First-principles data

HSE06 hybrid DFT predicts that a Mg dopant on a Si site next to a vacancy on the C sublattice (MgSi–VC) in 4H-silicon carbide (4H polytype, charge +1, spin 1/2, on the hexagonal site of Si and the quasi-cubic site of C, about C1 symmetry, nucleus: C with 4 Si at 1.88 to 1.89 Å, 2.91 Å from the atom with the most spin, the 3rd highest in isotropic coupling's size of 3 such) has a principal ¹³C hyperfine value (smallest in size) of 5.67 MHz, a principal ¹³C hyperfine value (middle in size) of 5.93 MHz, a principal ¹³C hyperfine value (largest in size) of 23.7 MHz and a core-polarization part of the isotropic ¹³C hyperfine coupling of -6.40 MHz.